First-principles data

At the hybrid DFT (HSE06) level, a $\mathrm{Rh_{Mg}}$ center in magnesium oxide (MgO) (space group Fm$\bar{3}$m) (charge 0, spin 1/2, about D4h symmetry, nucleus: Mg with 6 O at 1.98 to 2.12 Å, 4.26 Å from the atom with the most spin, mean of 2 alike) (remark: the isotropic part lacks core polarization) shows a magnesium-25 hyperfine interaction along the principal axis of weakest coupling of -4.36 MHz, an intermediate-magnitude principal value of the ²⁵Mg hyperfine tensor of -4.36 MHz and a ²⁵Mg principal hyperfine coupling constant of largest magnitude of -5.66 MHz.